Computed values

formation of the NH₃⁺/SiCl₂⁻ ion pair in electron collisions with free SiCl₂(NH₃) molecules by ωB97M-V//ωB97X-D3(BJ) (remark: not checked against measurements) => thermochemical reaction threshold ΔE(0 K) 9.89 eV
wz-AlN with a cation-site Gd concentration of 8.33%, film orientation (0001), +2% biaxial strain, single quasi-random Al₄₄Gd₄N₄₈ supercell, mono-domain by r2SCAN+rVV10 (remark: not checked against measurements) => elastic modulus C11 325 GPa, elastic modulus C12 115 GPa, elastic modulus C13 109 GPa, elastic modulus C33 289 GPa, elastic modulus C44 115 GPa
AlN(10-10), with one F on each top Al and one H on each top N, etch step *AlF + *N + HF(g) + H2O(g) → *AlF-F + *N-H + H2O(g) (HF splitting its H-F bond over AlF and N, with H2O as the proton's relay), 0.93 nm² cell by rev-vdW-DF2//r2SCAN+rVV10 (remark: not checked against measurements; a better way to the gas may need less) => effective barrier (largest energy rise from an earlier to a later state along the pathway, including desorption) 2.64 eV
Mo (space group Im-3m), solute Ru on the (110) surface, unreconstructed, with the step along [1-11], on the vicinal (5 4 -1) surface with terraces 11.5 Å wide, one Ru per 8.1 Å of step by RPBE on rescaled PBEsol geometries (remark: not checked against measurements) => energetic preference for the best step site over the best terrace site (positive for accumulation at steps) 0.20 eV, shift in step-edge energy per unit length for terrace-to-step transfer of ruthenium -24 meV/Å, log₁₀(θ_step/θ_terrace) for the most favorable step and terrace sites in the dilute Boltzmann limit at 25 °C 3.3, log₁₀(θ_step/θ_terrace) for the most favorable step and terrace sites in the dilute Boltzmann limit at 200 °C 2.1, log₁₀(θ_step/θ_terrace) for the most favorable step and terrace sites in the dilute Boltzmann limit at 400 °C 1.5
bare Ru(0001), reaction [C6H17N2Si]* + Ru(C6H6)(chd) → [C6H17N2Si]Ru(C6H6)* + chd (Ru(C6H6)(chd) = (benzene)(1,3-cyclohexadiene)ruthenium) at a full inhibitor layer of bis(dimethylamino)dimethylsilane (bound by SiMe2(NMe2)2 → SiC6H17N2* + ½ H2; 1.9 per nm²), 1.57 nm² cell by rev-vdW-DF2//r2SCAN+rVV10 (remark: not checked against measurements; from a constrained structure, not a true saddle; the true top may be higher) => apparent activation energy relative to the separated reactants 2.39 eV, ETS − EIS, with the adsorbed state as initial state (IS) 3.03 eV
low-density a-InGaZnO₄ model with ρ = 4.75 g·cm⁻³, O atom (neighbours Zn at 1.92 Å (which has 4 O), In at 2.00 Å (4 O), In at 2.08 Å (5 O); 2.39 Å from the defect) at an O vacancy (charge +2; the missing O was bonded to 3 In; nearest metals In at 2.4 Å, In at 2.6 Å, In at 2.9 Å, Zn at 3.1 Å and In at 4.0 Å) by r2SCAN (remark: not checked against measurements; a learned potential made the glass; without the cell's charged background, about 0.2 eV higher per unit of positive charge; with the core hole its sign may differ) => O 1s XPS binding energy shift (initial-state approximation) referenced to the mean of all O sites in the defect-free film 0.52 eV, change in the atom's initial-state O 1s binding energy on introducing the defect 1.03 eV
hafnium(IV) silicate (HfSiO₄) (space group #141), Ge(Hf) defect, net charge -1, spin state S = 1/2, defect symmetry ~C2v by DD-PBE0 on HSE06 geometries (remark: this charge is never the stable one) => total net spin on germanium atoms 0.46 electrons, total net spin on hafnium atoms 0.00 electrons, total net spin on oxygen atoms 0.51 electrons, total net spin on silicon atoms 0.03 electrons
activated complex for oxygen diffusion into the silicon-terminated (110) face of Mo₃Si, the most weakly bound atom of an adsorbed layer of 4.4 O atoms/nm² (3 per cell), with the others left on the surface, between its most stable site up to 2.15 Å deep and that 2.15 to 4.3 Å deep by rev-vdW-DF2 => perpendicular height of oxygen measured from the outermost atoms of the clean surface -4.17 Å, nearest-neighbor O–Si distance 1.69 Å, nearest-neighbor O–Mo distance 2.03 Å, distance d_O–O to the nearest neighbouring O of the overlayer 5.98 Å, AIM atomic charge q_O -1.44 e
aqueous cleavage of the Si-O bond of Si(CH3)3-OSi(OH)3 (a cluster model of a silylated oxide or low-k film) by OH⁻ with N(CH3)4⁺, explicit solvation by 3 extra waters, 1 molar etchant in preassociated form, associative channel by r2SCAN-D4/SMD//B3LYP-D4 (remark: this method missed its lab check) => relative Gibbs energy of the pre-reactive complex (25 °C, separated reactants as zero) -21.5 kJ/mol, ΔG‡(TS1) vs. separated reactants (Si–O formation, 25 °C) 68.2 kJ/mol, Gibbs free energy of the intermediate (adduct) relative to the separated reactants at 25 °C 57.3 kJ/mol, Gibbs free energy of TS2 (Si–O bond cleavage) relative to the separated reactants at 25 °C 59.2 kJ/mol, ΔG of the product complex vs. separated reactants (25 °C) -11.4 kJ/mol
the fcc Al(111) / C11b MoSi2(110) junction, listed from the bottom up, matched at 7:3 surface cells, strained by up to 2.5%, each crystal's close-packed rows turned from the last one's by 19° by PBEsol + Landauer transport (remark: the same calculation in r2SCAN missed its lab check on sharp joins of pure metals; an idealized interface; sensitive to the cell, as the crystal has few channels) => resistance-area product 8.31 fΩ m², electron reflection coefficient R (mean), bottom Al side incidence 94.3 %, mean electron reflection probability, upper MoSi₂ side 35.9 %, area-normalized Landauer conductance 0.07833 ×10¹⁵ S/m²
CF3 adsorbed on bare CoSi2(111), ending in a Si-Co-Si trilayer, coverage 0.91 per nm², intact by r2SCAN+rVV10 (remark: at best metastable, as a reacted form is lower in r2SCAN+rVV10) => deformation energy of the surface 0.12 eV, energy cost of distorting the adsorbate from its free geometry to its adsorbed geometry 0.19 eV, adsorbate-surface interaction energy relative to the deformed fragments -2.51 eV, ΔEc,nl on adsorption (nonlocal dispersion term) -0.21 eV, ZPE change on adsorption 0.03 eV, highest adsorbate harmonic frequency 1102 cm-1
Si in place of one Rh atom 0.2 Å below the Al/Rh-terminated RhAl(110) surface by BEEF-vdW on rescaled rev-vdW-DF2 geometries (remark: the same calculation in rev-vdW-DF2 missed its lab check on pure metals) => substitution energy E_sub (Si on the Rh site, elemental solid reference states) 1.75 eV, solute segregation energy (zero at the corresponding site 4.3 Å deep, negative where this site is more stable) -1.73 eV
amorphous oxide of In and Ga in the atomic ratio 1:5, O atom (bonded to 1 In and 2 Ga; 3.32 Å from the defect) at an O vacancy (charge 0; the missing O was bonded to 3 Ga; nearest metals Ga at 1.5 Å, Ga at 1.8 Å, Ga at 2.1 Å, Ga at 3.2 Å and Ga at 3.5 Å) by r2SCAN (remark: not checked against measurements; a learned potential made the glass; with the core hole its sign may differ) => O 1s XPS binding energy shift (initial-state approximation) referenced to the mean of all O sites in the defect-free film -0.32 eV, change in the atom's initial-state O 1s binding energy on introducing the defect 0.00 eV
diamond cubic Si (space group Fd-3m), S on Si's site next to a vacancy of Si, net spin 1 μB at charge +1 and 0 μB at charge 0 by HSE06 (remark: the spin is unsure; such values missed their lab check) => E_rel (q = +1, from the q = 0 geometry) 0.29 eV, Huang–Rhys factor on the q = +1 potential energy surface, starting from the q = 0 structure 18, effective phonon frequency ħΩ for charge state +1 in the +1/0 configuration coordinate diagram 16 meV, E_rel (q = 0, from the q = +1 geometry) 0.27 eV, Huang–Rhys factor on the q = 0 potential energy surface, starting from the q = +1 structure 17, effective phonon frequency ħΩ for charge state 0 in the +1/0 configuration coordinate diagram 16 meV
HfF₄(100) surface with one added formula unit of HfF₄, reaction Hf* + 4 F* + Al(CH3)3(g) → HfF3(CH3)(g) + AlF(CH3)2(g) at the added Hf atom (originally bonded to 6 F), in-plane supercell area: 1.52 nm2 by HSE06-D3(BJ)//r2SCAN+rVV10 (remark: r2SCAN+rVV10 missed its lab check on which materials etch) => overall reaction energy, normalized per atom removed 1.80 eV
BN (space group F-43m), interstitial Mg by r2SCAN with HSE06 band edges (remark: a lower state may be missing; the host's gap may be too narrow) => (2+/1+) double donor level above the valence band 3.63 eV, (2+/1+) double donor level below the conduction band 2.16 eV, (1+/0) donor level above the valence band 4.42 eV, (1+/0) donor level below the conduction band 1.37 eV